First-principles data

formula	space group	theory	result
trigallium heptachloride (Ga3Cl7)	Pna2_1	r²SCAN+rVV10	stiffness coefficient c44 9.6 GPa; stiffness coefficient c55 7.1 GPa; stiffness coefficient c66 5.5 GPa
dimolybdenum nitride (Mo2N)	Pbcn	DFT (r2SCAN)	stiffness coefficient c11 404 GPa; stiffness coefficient c12 270 GPa; stiffness coefficient c13 279 GPa; stiffness coefficient c22 499 GPa; stiffness coefficient c23 160 GPa; stiffness coefficient c33 455 GPa
HfFeSn	P-62m	DFT (r2SCAN)	stiffness coefficient c11 213 GPa; stiffness coefficient c12 92.4 GPa; stiffness coefficient c13 87.1 GPa; stiffness coefficient c33 166 GPa; stiffness coefficient c44 91.2 GPa
Li2CdSn	F-43m	DFT (r2SCAN)	stiffness coefficient c11 57.6 GPa; stiffness coefficient c12 35.4 GPa; stiffness coefficient c44 49.6 GPa